First-principles data

LiGe6(BF4)N6F6 (P-3) by DD-RSH-CAM with spin-orbit coupling => calculated E_g 3.8 eV
Sc2In2S (R-3m) by r²SCAN => calculated E_g 0.0 eV